Computed values

orthorhombic Mo3ReS8 (Imm2), applied [001]–[010] shear of +5.4% by PBE+D3(BJ) => average nearest-neighbor distance ⟨d$_{NN}$⟩ 2.390 Å, minimum first-shell coordination distance d$_{min}$ of Mo 2.395 Å, distance from Mo to its farthest first-shell neighbor 2.441 Å
orthorhombic ordered ZnS$_{0.6}$Se$_{0.2}$Te$_{0.2}$ (No. 44), -1.5% biaxial strain in the (001) plane, other dimensions held by r2SCAN => strain-induced change in total energy 5.151 meV per atom, half-trace of the in-plane stress tensor (compression negative) -2.400 GPa
orthorhombic AgCu$_5$Al$_2$ (No. 38) by PBE (remark: doubtful: the k-mesh, or the interpolation on it, may be too coarse) => average DOS within approximately ±0.2 eV of the Fermi level 0.309 states/eV per atom
NiAs-type MoN (No. 194), +4.5% biaxial strain in the (0001) plane by PBE => unit-cell edge length a 2.987 Å, length of lattice vector c 5.554 Å, D$_{calc}$ 8.510 g/cm³, average nearest-neighbor distance ⟨d$_{NN}$⟩ 2.214 Å, minimum first-shell coordination distance d$_{min}$ of Mo 2.214 Å, distance from Mo to its farthest first-shell neighbor 2.214 Å; vs observed: unstrained MoN (hexagonal): density 9.2 g/cm³ (298 K)